First-principles data

C3H3IO2 (Cmce), under an applied pressure of 1 GPa
functional: r2SCAN+D3(BJ)
remark: doubtful
harmonic average of the effective mass of holes over crystal directions: 2.663 mₑ

PbMgSe2 (Pmc2_1)
functional: r²SCAN
remark: doubtful
harmonic average of the effective mass of holes over crystal directions: 0.901 mₑ

HMnOI (Pmc21), -2% biaxial strain in the (010) plane
functional: r²SCAN
harmonic average of the effective mass of holes over crystal directions: 0.517 mₑ
maximum site-projected spin moment: 4.517 Bohr magnetons
strain energy: 3.544 meV per atom
average of the two in-plane principal stresses (tension taken as positive): -1.550 GPa

GeSb4S7 (P-3m1), (0001)-plane biaxial strain: +1.5%
functional: r2SCAN+rVV10
harmonic average of the effective mass of holes over crystal directions: 0.399 mₑ
strain energy: 3.681 meV per atom
average of the two in-plane principal stresses (tension taken as positive): 1.697 GPa

Nb9AsO25 (P4/n), +3% [110] uniaxial strain
functional: r²SCAN
harmonic average of the effective mass of holes over crystal directions: 3.282 mₑ
strain energy: 7.799 meV per atom
applied uniaxial stress (σ > 0 for tension): 6.011 GPa

Al2SeSCl2 (Pm), ε = +2.4% along [010], all other strain components zero
functional: TASK
harmonic average of the effective mass of holes over crystal directions: 2.178 mₑ
median photon energy of the optical transitions: 9.647 eV

HgMg7S6Se2 (P3m1)
functional: PBEsol
harmonic average of the effective mass of holes over crystal directions: 0.476 mₑ

Ga2Al2SbAs3 (P3m1)
functional: mBJ
harmonic average of the effective mass of holes over crystal directions: 0.281 mₑ